First-principles data

Within r2SCAN-D4/SMD//B3LYP-D4, the SiH2(OSiH3)–OSiH3 + HF/H3O⁺ reaction in water (Si–O cleavage, cluster model of hydrogen silsesquioxane) (associative reaction path, 1 M etchant as a preformed complex, 3 added explicit waters) (remark: this method missed its lab check; the change with temperature is unreliable) is found to have a log10 of the Eyring rate per bond in s⁻¹ (80 °C, 1 mol/L of preassociated etchant) of 1.9.
aqueous Ge-H scission on germanium (Ge(GeH3)2F-H cluster) with F⁻ as the etching species (3 added explicit waters, c(etchant) = 1 mol/L, along the associative path) was studied in PBE0-D3(BJ)/SMD//B3LYP-D4 (remark: this method missed its lab check; the change with temperature is unreliable; ωB97M-V's barriers for Ge and SiGe are far above those from measured etch rates), where its log10 of the Eyring rate per bond in s⁻¹ (80 °C, 1 mol/L of etchant) equals -11.1.